At the r2SCAN+D3(BJ) level, trigonal ordered In0.5Ga0.5Se (P-3m1, #164) shows a mean electron mass of 0.13 electron masses.
At the DFT-PBE level, monoclinic ordered Al0.8In0.2P0.6Sb0.4 (Cm, #8) shows a mean electron mass of 0.41 electron masses.
At the PBE+D3(BJ) level, a sheet of CdCl2 (R-3m) (2 layers) shows a mean electron mass of 0.42 electron masses.
According to WC, Cs5Rb6NaO12 (Pmm2) has a mean electron mass of 0.85 electron masses.
According to PBE+D3(BJ), cubic ordered K0.75Rb0.25NaTe (P-43m, #215) has a mean electron mass of 0.26 electron masses.
At the DFT-PBEsol level, monoclinic ordered Cd2Sn0.5Si0.5O4 (C2/m, #12) shows a mean electron mass of 0.18 electron masses.
At the DFT-PBEsol level, Sc2InAlO6 (Cm) shows a mean electron mass of 0.41 electron masses.
At the PBE+D3(BJ) level, rhombohedral Mg2SiSe6S (R3, #146) shows a mean electron mass of 1.20 electron masses.
At the vdW-DF-C09 level, Bi4Se3S3 (P2/m) shows a mean electron mass of 0.13 electron masses.
At the DFT (LDA) level, rhombohedral ZrNCl (zirconium nitride chloride) (R-3m, #166) shows a mean electron mass of 0.88 electron masses.
At the PBEsol+D3 level, an ultrathin sheet of ordered In0.5Ga0.5Se0.25S0.75 shows a mean electron mass of 0.20 electron masses.
At the BLYP+U level, monoclinic MgVPO6 (Cm, #8) (remark: doubtful) shows a mean electron mass of 2.84 electron masses.